Computed values

When the Bᵢ defect in diamond-cubic germanium (q = +1) is calculated with HSE06 (remark: from a small supercell, whose images affect the defect strongly), the distance from B to Ge (the nearest Ge) is 2.14 Å, the stretching force constant between B and Ge (the nearest Ge) is 6.4 eV/Å², the distance from B to Ge (the 2nd nearest Ge) is 2.18 Å, the stretching force constant between B and Ge (the 2nd nearest Ge) is 5.3 eV/Å², the distance from B to Ge (the 3rd to 5th nearest Ge) is 2.34 Å and the stretching force constant between B and Ge (the 3rd to 5th nearest Ge) is 2.1 eV/Å².